Q: What does rev-vdW-DF2 give for the reaction O2* → 2 O* on Rh(111) precovered with 1.9 (EtCp) per nm² (1.57 nm² cell) (remark: this method missed its lab check on clean surfaces' barriers; the clean surface's value is doubtful; the clean surface's cell may differ in width)?
A: The energy of the transition state less that on the clean surface, both relative to the gas is -0.29 eV.